formula; space group; system; theory; S at carrier concentration 1e+18 cm⁻³ and T = 300 K [μV K⁻¹]; S at carrier concentration 1e+19 cm⁻³ and T = 300 K [μV K⁻¹]; S at carrier concentration 1e+20 cm⁻³ and T = 300 K [μV K⁻¹]
Cu2CdSiTeS3; Cm; electrons; HSE06 + SOC; -294; -126; -42